[DFT (r2SCAN)] vuagnatite (CaAlSiO4(OH)): C11 = 279 GPa, C12 = 58.9 GPa, C13 = 89.2 GPa, C22 = 247 GPa, C23 = 84.6 GPa, C33 = 345 GPa
[r2SCAN+rVV10] C6H4KN3O3S (P2_12_12_1, #19): K 3p electron count per atom (filled states) = 6.0, VBM-referenced center of mass of the occupied K 3p partial DOS = -11.61 eV, C 2p electron count per atom (filled states) = 2.9, VBM-referenced center of mass of the occupied C 2p partial DOS = -4.76 eV, O 2p electron count per atom (filled states) = 4.9, VBM-referenced center of mass of the occupied O 2p partial DOS = -2.87 eV
[DFT (r2SCAN)] La2ZnPdO6 (P2_1/c, #14): mean atoms-in-molecules (AIM) basin volume for La = 17.6 Å^3, mean atoms-in-molecules (AIM) basin volume for Zn = 8.1 Å^3, mean atoms-in-molecules (AIM) basin volume for Pd = 10.6 Å^3, mean atoms-in-molecules (AIM) basin volume for O = 11.8 Å^3
[DFT (r2SCAN)] La5Y3 (Pmmm, #47): formation energy per atom = 0.03 eV/atom